{"compound": "Zr", "space_group": "P63/mmc", "system": "Al on Zr's site", "method": "DFT (r2SCAN)", "magnetic moment of Al [μB]": 0.0, "relaxation volume [Å³]": -9.4, "shortest Al-Zr distance [Å]": 3.11}
{"compound": "Ta2C", "space_group": "P-3m1", "system": "Al diffusion via vacancies, substitutional on the Ta site, paired with V_Ta", "method": "DFT (r2SCAN)", "magnetic moment of Al (at the transition state) [μB]": 0.0, "relaxation volume (at the transition state) [Å³]": -5.6, "shortest Al-C distance (at the transition state) [Å]": 2.10}
{"compound": "NbN", "space_group": "P-6m2", "system": "Al diffusion via vacancies, substitutional on the Nb site, paired with V_Nb", "method": "DFT (r2SCAN)", "magnetic moment of Al (at the transition state) [μB]": 0.0, "relaxation volume (at the transition state) [Å³]": -4.0, "shortest Al-N distance (at the transition state) [Å]": 2.09, "shortest Al-Nb distance (at the transition state) [Å]": 2.70}